Calculated properties

[DFT (PBEsol)] Ti-Co-Cu compound Ti3Co2Cu3 in P-62m, hexagonal, point defect Au_Cu, sublattice concentration 1/9: substitutional energy = -0.73 eV